Computed values

optB88-vdW//rev-vdW-DF2 gives the conversion of surface-bound H2 to 2 H adatoms on the Mo(110) facet with an EtCp surface density of 2.3 per nm² (1.75 nm² cell) (remark: the same calculation in rev-vdW-DF2 missed its lab check on clean surfaces' barriers; an adsorbed state may be short-lived; it may split as it lands; the saddle has no imaginary mode on a rigid slab; the saddle is mainly another motion than the bond's breaking) an activation energy (Ea) relative to the adsorbed reactant state of 0.01 eV.
HSE06 predicts that Cl on O's site next to Fe on Ga's site in β-Ga2O3 in C2/m (charge +1, spin 5/2, on the O site with 3 Ga at a mean 1.91 Å and the Ga site with 6 O at a mean 2.00 Å, about C1 symmetry, nucleus: O with 3 Ga at 1.87 to 2.13 Å and 1 Fe at 1.94 Å, 1.94 Å from the atom with the most spin) has a p contribution to the site's PAW-sphere spin magnetisation of 0.107 electrons.
rev-vdW-DF2 + harmonic transition-state theory predicts that outward F diffusion at the Si-terminated (10-11) facet of hexagonal MoSi2 (the most weakly bound atom of an adsorbed layer of 9.8 F atoms/nm² (7 per cell), with the others left on the surface, from its most stable site 2.15 to 4.3 Å deep to that up to 2.15 Å deep) (remark: not checked against measurements; metastable, as a structure with a displaced host atom lies lower) has a common logarithm of the first-order rate constant (s⁻¹) at 200 °C of 7.4, a common logarithm of the first-order rate constant (s⁻¹) at 300 °C of 8.3 and a common logarithm of the first-order rate constant (s⁻¹) at 400 °C of 9.0.
r2SCAN on HSE06 geometries gives an Y–Zr defect pair (Y_Hf–Zr_Hf) in monoclinic HfO2 (charge +1, spin 1, about C1 symmetry, nucleus: O with 2 Hf at 2.10 to 2.12 Å, 1 Y at 2.25 Å and 1 O at 2.27 Å, 2.65 Å from the atom with the most spin) (remark: in a test radical the isotropic part was over 25% off the all-electron value) an isotropic part of the ¹⁷O hyperfine tensor of -40.7 MHz and a uniaxial hyperfine constant b of the oxygen-17 nucleus (A∥ = a + 2b) of -35.9 MHz.
HSE06-D3(BJ)//r2SCAN+rVV10 predicts that the etch reaction HfF4(s) + 4 CF3COOH(g) → Hf(CF3COO)4(g) + 4 HF(g) of bulk HfF4 in C2/c (remark: only r2SCAN+rVV10 has a lab check's verdict) has an overall reaction energy, normalized per atom removed of 3.13 eV.
r²SCAN gives amorphous AlN with one added Sb atom (charge +1, mean over cells) (remark: a learned potential made the glass) an atoms-in-molecules charge of Sb at the migration TS of 0.14 e, a saddle-point net spin moment for migration of 0.0 μB, a nearest-neighbor distance of Sb at the transition state of migration of 1.98 Å and a strain energy of the glass at the transition state of migration of 8.58 eV.
HSE06 predicts that O on C's site next to a vacancy of C in C in Fd-3m (in its lowest form at each charge) has a trap level Et − Ev (+1/0) of 1.73 eV, a pressure coefficient of the (+1/0) transition level relative to the valence band maximum of -2 meV/GPa and a pressure derivative of the (+1/0) level depth below the conduction-band minimum of 7 meV/GPa.
r²SCAN gives interstitial O atom in the vicinity of the a-HfO2/a-Al2O3 interface (1.9 Å into the amorphous Al2O3 from interface 1, bonded to 1 Al + 2 Hf at charge +2, bonded to 2 Al + 1 Hf at charge -2) (remark: one site in one model; the defect moves or rebonds away from this site; not converged with the cell's size; its depth differs with its charge; the same calculation in HSE06 missed its lab check) a U_eff = E(q+1) + E(q−1) − 2E(q) at q = -1 of -0.84 eV.
PBEsol gives O diffusion along the Σ11 (113)[1-10] symmetric tilt grain boundary in fcc Ag (remark: the same calculation in r2SCAN missed its lab check) a segregation energy, E_seg, with respect to the most stable bulk site in Ag (negative for attraction) of -0.63 eV.
LAK on r2SCAN geometries gives Re-substituted β-Ga2O3 (C2/m, Re on Ga sites, Re/(Re+Ga) = 4.17 at.%, 1.6×10²¹ cm⁻³) (periodic array of neutral dopants, site beside 6 O, at the undoped r2SCAN lattice, site symmetry m, no spin-orbit coupling) (remark: not checked against measurements; dopant states pin the Fermi level, so the carrier count is an estimate) an average energy above EV of the second-lowest minority-spin Re d-derived level in the CB of 5.36 eV, a bottom of the second-lowest minority-spin Re d level in the conduction band above the valence band edge of 5.17 eV, an upper limit of the second-lowest minority-spin rhenium d level inside the conduction band, above the VBM of 5.56 eV, a filling fraction of the second-lowest Re d level in the conduction band for the minority spin of 0.0 % and a rhenium fraction of the second-lowest minority-spin Re d-derived level in the conduction band of 73 %.
r2SCAN+rVV10//rev-vdW-DF2 gives Si2H6(ads) → SiH3SiH2(ads) + H(ads) on C54 TiSi2(111) (Si termination, CH3 precoverage 10.3 nm⁻²) (1.36 nm² cell) (remark: the same calculation in rev-vdW-DF2 missed its lab check on clean surfaces' barriers; the layer has a lower arrangement that the search missed; the surface itself rearranges; counts from the reactant's rearranged layer; may include a further rebuilding of the surface; the barrier may be too low, as DFT didn't follow the whole path) an Ea,app (from the gas-phase reactant) of 2.21 eV.
RPBE ΔSCF on r2SCAN+rVV10 geometries predicts that a Co atom (bonded to 7 C, and to 2 Co of the surface) of intact adsorbed CoCp(CO)2 on Co(0001) (clean surface) (coverage 1.19 per nm²) (remark: not checked against measurements; less sure for a transition metal in a compound) has a core-level Co 2p3/2 binding-energy shift (relative to Co bonded to 7 C in gaseous CoCp(CO)2, after adding the adsorbate-free surface's work function) of -2.44 eV.
PBEsol gives a periodic (111) heterostructure of alternating CaTiO3 and CaZrO3 perovskite layers (2 and 2 cation planes in turn, stress-free, space group Pc, pseudocubic axes a ≤ b ≤ c, single domain at 0 K and fixed strain) (remark: the same calculation in r2SCAN+rVV10 missed its lab check; r2SCAN+rVV10 overestimates undoped CaTiO3's permittivity) an effective dielectric permittivity across the layers for a field swing of ±1 MV/cm of 75.3, a ΔP at 1 MV/cm normal to the layers, stiffer sense of 6.52 μC cm⁻², an energy density stored at 1 MV/cm normal to the layers, in the stiffer sense of 3.22 J/cm³, a P_ind at 1 MV/cm along the stacking direction, softer sense of 6.63 μC cm⁻² and a Wst at 1 MV/cm out of plane, in the softer sense of 3.29 J/cm³.
PBEsol on HSE06 geometries gives Y on Al's site next to interstitial H in alpha-Al2O3 in R-3c (charge 0, spin 1/2, about C1 symmetry, nucleus: Y with 6 O at 2.06 to 2.29 Å, part of the defect, 2.78 Å from the atom with the most spin) (remark: this charge is never the stable one; the isotropic part lacks core polarization) a ⁸⁹Y isotropic hyperfine coupling constant of 1.83 MHz and a ⁸⁹Y dipolar hyperfine coupling constant T (A∥ = A_iso + 2T) of 0.04 MHz.
transition-state theory on r2SCAN+rVV10 gives the etch step (*CH2)SiF3 + HF(g) + H2O(g) → *CH3 + H2O(g) + SiF4(g) (HF breaking the last Si-C back bond, with H2O as the proton's relay) on α-cristobalite SiO2(101) with 4.9 single silanols per nm² (1.63 nm² cell) (remark: this method missed its lab check on barriers) a log10 of the rate constant in s⁻¹ for reaction from the adsorbed state at 25 °C of -15.2, a log10 of the rate constant in s⁻¹ for reaction from the adsorbed state at 250 °C of -3.3 and a log10 of the rate constant in s⁻¹ for reaction from the adsorbed state at 600 °C of 3.0.
r²SCAN predicts that vacancy-assisted Au migration in RhSi in Pnma, #62 (on Si's site, paired with a vacancy of Si, axes b < a < c) (remark: not checked against measurements; activation energies built on it missed their lab check) has an activation energy for migration in the [010] direction of 0.87 eV, an upper limit on the migration energy for diffusion in all three dimensions of 2.05 eV and an energy of the highest solute–vacancy exchange transition state above the lowest-energy solute–vacancy pair of 0.21 eV.
HSE06-D3(BJ) on r2SCAN+rVV10 geometries predicts that one Ar atom on free-standing monolayer 1H-MoS2 with a vacancy of one Mo and three of its S neighbours (cut from the upper face) (in its well within the opening) (remark: the defect has reconstructed, with an atom moved to another site) has a theoretical gap between the highest occupied and lowest unoccupied states at Γ for a sheet supercell of 77 atoms of 1.44 eV.
optB88-vdW//rev-vdW-DF2 predicts that H2O on the dmpd-covered Ru(10-15) surface (1.2 dmpd nm⁻²) (1.69 nm² cell, dmpd: 2,4-dimethylpentadienyl) (remark: the same calculation in rev-vdW-DF2 missed its lab check on clean surfaces; the clean surface's cell may differ in width) has a change in E_ads with respect to the pristine surface (positive = less strongly bound) of 0.02 eV.
rev-vdW-DF2 gives the reaction Rh(cod)(Cp)* + O* → Rh(cyclo[CH2CH2CHCHCH2CHCHCH])(Cp)* + OH* on Rh(100) (cod: 1,5-cyclooctadiene) (remark: this method puts whole depositions too far uphill; an adsorbate's ring lies on the surface, and has nearly left its metal) a reaction energy for separately adsorbed reactants and products of -1.77 eV.
DD-RSH-CAM gives Cd incorporated on the Y sublattice in YAG (Y3Al5O12) (remark: the host's gap may be too wide; this method missed its lab check) a trap level Et − Ev (0/−1) of 2.20 eV and a trap depth Ec − Et (0/−1) of 5.88 eV.
r2SCAN ΔSCF on HSE06 geometries gives a Si atom (bonded to 1 H at 1.51 Å and 3 N at 1.68 to 1.78 Å; 2.3 Å from the defect's centre; 2.1 Å into the amorphous Si3N4 from the interface at the metal face (0001) of Al0.25Ga0.75N) at interstitial H (charge +1; 1.8 Å into the amorphous Si3N4 from the interface at the metal face (0001) of Al0.25Ga0.75N) in a stack of slab of Al0.25Ga0.75N with Si3N4-covered polar faces (remark: atoms' shifts narrowly missed their lab check; one small model of the interface; includes a wider rearrangement of the stack; a bond of the stack has broken; the frozen core made Si's shifts 12% too large in test molecules) a ΔEB(Si 2p) relative to the same atom in the defect-free system of -1.33 eV.
r2SCAN on r2SCAN+rVV10 geometries predicts that intact adsorbed MoF6 on bare bixbyite In2O3(111) (coverage 0.56 per nm²) (remark: partly dissociated, with a bond stretched by over 18%; at best metastable, as a reacted form is lower; a bond of the surface opens) has a vacuum-level shift upon adsorption (vs. the adsorbate-free surface) of 0.87 eV.
harmonic transition-state theory on r2SCAN+rVV10//rev-vdW-DF2 predicts that the reaction CoCp2* → Co(Cp)* + (Cp)* on Co/Si-terminated CoSi(100) precovered with 10.2 H per nm² (1.56 nm² cell) (remark: the same calculation in rev-vdW-DF2 missed its lab check on clean surfaces' barriers; the energy of spin polarization is rev-vdW-DF2's; includes a transfer of charge that depends on the cell, and is probably overstated; a lower path may have been missed; DFT didn't follow the whole path; the slab's lower magnetic state isn't used; may be too fast, as any rise to the separated fragments isn't counted; may be off by tenths of an eV, from the treatment of spin) has a log10(kf/s⁻¹) at 200 °C of -4.3, a log10(kf/s⁻¹) at 300 °C of -1.4 and a log10(kf/s⁻¹) at 400 °C of 0.7.
HSE06-D3(BJ) gives the band of the Si-Cl stretch of Cl bonded to Si (one mode per cell) at the reacting site after the step N-H* + SiMe3Cl → N-SiMe2Cl* + CH4 on NH2/NH-terminated β-Si3N4(0001) (6.0 NH2 nm⁻², 6.0 NH nm⁻²) (1.5 nm² cell) (remark: not checked against measurements; the product may have lower forms; less sure, as it couples to atoms that were held) an IR intensity per cell with the field normal to the surface of 4.8 km/mol.
r²SCAN predicts that In on Zn's site next to Na on Zn's site in wurtzite ZnO in P63mc (charge 0, atom: Na with 4 O at 2.15 to 2.21 Å, part of the defect) has a Na Bader charge q (ground state) of 0.84 e.
rev-vdW-DF2 on r2SCAN+rVV10 geometries gives one Cl guest atom on free-standing monolayer 1H-WS2 with a top-and-bottom pair of V_S (closest possible) (remark: barely checked against measurements) a binding energy Eb at the lowest-energy site (with respect to the isolated atom, positive for binding) of 3.24 eV, an adsorption energy referenced to ½ Cl2, at the deepest site of -1.83 eV and a deepest-site energy referenced to an adatom on the defect-free sheet of -2.28 eV.
r2SCAN ΔSCF on r2SCAN+rVV10 geometries gives an N atom (in C4H13HfN2O; bonded to 2 C and Hf, and to Ga of the surface) of the adsorbed product of the step O-Hf(NMe2)3* + H2O → O-Hf(NMe2)2(OH)* + HNMe2 (earlier: Hf(NMe2)4 binds at O-H and loses NMe2 as HNMe2) on amorphous InGaZnO4 with 6.9 OH per nm² (coverage 0.86 per nm²) (remark: not checked against measurements; one small patch, and a learned potential made the glass; the surface is metastable, as it has a lower form; the product may have lower forms) a N 1s binding energy shift relative to N bonded to 2 C and one Hf in gas-phase TDMAH of 0.64 eV, an initial-state contribution to the N 1s core-level shift relative to N bonded to 2 C and Hf in gas-phase Hf(NMe2)4 of 1.51 eV and a screening contribution ΔE_scr to the N 1s XPS shift from N with 2 C and one Hf as nearest neighbours in Hf(NMe2)4 vapour of -0.87 eV.
harmonic transition-state theory on RPBE//rev-vdW-DF2 predicts that AlH(CH3)2* → Al(CH3)2* + H* on Cl-precovered, Al-terminated Al3Ta(110) (8.6 Cl/nm²) (1.4 nm² cell) (remark: the layer has a lower arrangement that the search missed; the surface itself rearranges; counts from the reactant's rearranged layer; may include a further rebuilding of the surface; the barrier may be too low, as DFT didn't follow the whole path) has a log10 of the probability of reaction per impinging gas molecule at 300 °C, provided the layer does not block it of -10.0.
r2SCAN ΔSCF on r2SCAN+rVV10 geometries gives an F atom (in F5W; bonded to W; F-W 1.87 Å) of the adsorbed product of the step WF6 → WF5* + F* on Pd(111) (clean surface) (coverage 0.95 per nm²) (remark: not checked against measurements; the product may have lower forms; a charge-transfer final state, so the main line may lie higher) a F 1s BE shift (after adding the work function of the surface without adsorbates, reference: F attached to W in WF6 vapor) of -4.90 eV and an electronic relaxation part of the work-function-corrected fluorine 1s XPS shift vs. F attached to W in WF6 vapour (Φ of the adsorbate-free surface added) of -2.69 eV.
PBEsol on HSE06 geometries gives Co incorporated on the Sn sublattice in rutile SnO2 in P4_2/mnm, #136 (charge -1, spin 2, about D2h symmetry, nucleus: O with 3 Sn at 2.06 to 2.07 Å, 4.65 Å from the atom with the most spin, mean of 2 alike) an isotropic part of the ¹⁷O hyperfine tensor of -2.96 MHz, a uniaxial hyperfine constant b of the oxygen-17 nucleus (A∥ = a + 2b) of -0.43 MHz, an e²qQ/h for ¹⁷O of 6.47 MHz and a net unpaired spin inside the atomic Voronoi polyhedron of 0.012 electrons.
r2SCAN ΔSCF on HSE06 geometries gives an O atom (bonded to 3 Al at 1.79 to 1.86 Å; 2.7 Å from the defect's centre; 1.2 Å into the amorphous Al2O3 from the interface) at an O vacancy (charge 0; 1.1 Å into the amorphous In3GaZn2O8 from the interface) in a stack of Al2O3 on In3GaZn2O8 (both amorphous) (remark: atoms' shifts narrowly missed their lab check; one small model of the interface; includes a wider rearrangement of the stack; atoms move off their sites) an O 1s binding energy shift relative to the average inside the defect-free amorphous Al2O3 of 0.47 eV.
DD-r2SCAN predicts that Ta in an interstitial position in GaN (net spin 1 μB at charge +4 and 0 μB at charge +3, in a metastable form at charge +3) (remark: the same atoms are lower as another defect; an unsure charge correction; such values missed their lab check) has a classical (Franck-Condon) emission energy for radiative electron capture at charge +4 of 1.13 eV and a Franck-Condon photoionization energy for hole release from charge +4 of 2.56 eV.